| formula | space group | case | method | result | lab value |
|---|---|---|---|---|---|
| alpha-divanadium pentoxide | - | - | DFT-r2SCAN | crystallographic density Dx 3.39 g/cm³; formation energy with respect to competing phases 9 meV atom⁻¹; cohesive energy per atom 5.83 eV per atom | density = 3.34 g/cm³, cohesive energy = 5.56 eV per atom |
| barium chloride iodide | Pnma | - | r2SCAN+D3 | crystallographic density Dx 4.81 g/cm³; formation energy with respect to competing phases -44 meV atom⁻¹ | BaICl (Pnma): density = 4.6 g/cm³ (Eu-doped) |
| GaAl2AsSe3 | Pmm2 | - | r2SCAN+rVV10 | crystallographic density Dx 4.27 g/cm³; formation energy with respect to competing phases 39 meV atom⁻¹; cohesive energy per atom 3.90 eV per atom | - |
| KPdH2 | P4/mmm | - | r2SCAN+rVV10 | crystallographic density Dx 4.42 g/cm³; formation energy with respect to competing phases 33 meV atom⁻¹; cohesive energy per atom 2.78 eV per atom; D(EF) 0.11 per eV per atom | - |
| Ac3Pt5 | P-62m | - | DFT-r2SCAN | crystallographic density Dx 14.20 g/cm³; formation energy with respect to competing phases 10 meV atom⁻¹; cohesive energy per atom 6.03 eV per atom; D(EF) 0.39 per eV per atom | - |
| Gd2SnO2Br4 | Imm2 | - | r2SCAN+rVV10 | crystallographic density Dx 6.04 g/cm³; cohesive energy per atom 5.01 eV per atom | - |
| Bi2As | P-3m1 | - | vdW-DF3-opt2 | crystallographic density Dx 8.37 g/cm³; formation energy with respect to competing phases 119 meV atom⁻¹; D(EF) 0.28 per eV per atom | - |
| MnPdAs | F-43m | - | DFT-PBE | crystallographic density Dx 7.31 g/cm³; formation energy with respect to competing phases 122 meV atom⁻¹; cohesive energy per atom 3.70 eV per atom; D(EF) 0.29 per eV per atom | - |
| beryllium difluoride | Cc | - | r2SCAN+rVV10 | crystallographic density Dx 1.65 g/cm³; formation energy with respect to competing phases 30 meV atom⁻¹; cohesive energy per atom 5.38 eV per atom | BeF2 (amorphous, glass): density = 1.99 g/cm³; BeF2 (phase not stated): cohesive energy = 5.187 eV per atom |
| Au2Cd2In | P-3m1 | non-spin-polarized | DFT-r2SCAN | crystallographic density Dx 11.35 g/cm³; cohesive energy per atom 2.52 eV per atom; D(EF) 0.238 per eV per atom | - |
| Rb2GaBiH2 | Imm2 | - | r2SCAN+rVV10 | crystallographic density Dx 4.83 g/cm³; formation energy with respect to competing phases -20 meV atom⁻¹; cohesive energy per atom 2.38 eV per atom | - |
| RhIrSi2 | P21/m | - | DFT-r2SCAN | crystallographic density Dx 10.52 g/cm³; formation energy with respect to competing phases -3 meV atom⁻¹; cohesive energy per atom 6.27 eV per atom; D(EF) 0.28 per eV per atom | - |
| potassium trifluorochromate(II) | I4/mcm | - | r2SCAN+rVV10 | crystallographic density Dx 3.43 g/cm³; formation energy with respect to competing phases 74 meV atom⁻¹; cohesive energy per atom 4.37 eV per atom | - |
| InNb2HTe4 | R3m | - | DFT-PBE | crystallographic density Dx 6.60 g/cm³; formation energy with respect to competing phases 6 meV atom⁻¹; cohesive energy per atom 3.91 eV per atom; D(EF) 0.38 per eV per atom | - |
| Be8B3 | I4/mmm | - | DFT-r2SCAN | crystallographic density Dx 1.98 g/cm³; cohesive energy per atom 4.22 eV per atom; D(EF) 0.171 per eV per atom | - |
| SrBi2Al2O7 | C2/m | - | DFT-r2SCAN | crystallographic density Dx 7.68 g/cm³; formation energy with respect to competing phases 52 meV atom⁻¹; cohesive energy per atom 5.22 eV per atom | - |